Computed values

La4GeSb in P21/m
functional: r2SCAN+SOC
formation enthalpy: -0.9 eV atom⁻¹

K2In2IBr5 in P1
functional: PET-OMAD-S+D3(BJ) (machine-learned potential)
remark: doubtful: it relaxed to a cell whose proportions differ from the given one's by over 8%
formation enthalpy: -1.3 eV atom⁻¹

InGaAl3Sb5 in Imm2
functional: DFT-LDA
remark: doubtful: it includes the strain energy of another functional's geometry
formation enthalpy: -0.2 eV atom⁻¹

NbIr2 in I41/amd
functional: DFT (r2SCAN)
formation enthalpy: -0.7 eV atom⁻¹

W2TiHf2N5 in Imm2
functional: DFT (PBEsol)
formation enthalpy: -1.2 eV atom⁻¹

VS in Pnma
functional: SCAN
remark: doubtful: it includes the strain energy of another functional's geometry
formation enthalpy: -1.0 eV atom⁻¹
observed: VS (phase not stated): formation enthalpy -188 kJ/mol (298 K)

La2OS2 in Cmc21
functional: r2SCAN+D4
remark: doubtful: it includes the strain energy of another functional's geometry
formation enthalpy: -3.1 eV atom⁻¹

Hf4AlC2Te in P-6m2
functional: PET-OMat-S (machine-learned potential)
formation enthalpy: -0.8 eV atom⁻¹

MgHfAs2 in R-3m
functional: DFT (PBEsol)
formation enthalpy: -0.8 eV atom⁻¹

PbZnO2 in P4mm, sheet, 1 layer
functional: r2SCAN+rVV10
formation enthalpy: -1.2 eV atom⁻¹

Ca4Ag3Bi in R-3m
functional: DFT (r2SCAN)
formation enthalpy: -0.5 eV atom⁻¹

In3GaS4 in Cm
functional: r2SCAN+D3(BJ)
formation enthalpy: -0.7 eV atom⁻¹

HfRuSi in Pnma
functional: OFR2
remark: doubtful: it includes the strain energy of another functional's geometry
formation enthalpy: -0.9 eV atom⁻¹

InGaAl2BSb5 in Cm
functional: PET-MAD-S 1.6 (machine-learned potential)
formation enthalpy: 0.0 eV atom⁻¹

BiSbSe4 in P-1
functional: DFT-LDA
remark: doubtful: it includes the strain energy of another functional's geometry
formation enthalpy: -0.2 eV atom⁻¹

Cu4CrFeSi2Se8 in Amm2
functional: SOGGA11
remark: doubtful: it includes the strain energy of another functional's geometry
formation enthalpy: -0.2 eV atom⁻¹